Calculated properties

## underdense amorphous InGaZnO₄ of density 4.75 g/cm³, Ga atom (bonded to 4 O; 3.83 Å from the defect) at interstitial H (charge -1; as H on metal; nearest metals In at 1.7 Å, Zn at 2.8 Å, Ga at 3.6 Å and Ga at 3.8 Å)
r²SCAN results
remark: not checked against measurements; a learned potential made the glass; usually not the lowest form at this charge; without the cell's charged background, about 0.2 eV higher per unit of positive charge; with the core hole its sign may differ
initial-state contribution to the Ga 1s binding energy shift from the average over Ga atoms in the defect-free film: -0.05 eV
initial-state gallium 1s core-electron binding energy minus that of the same atom without the defect: -0.04 eV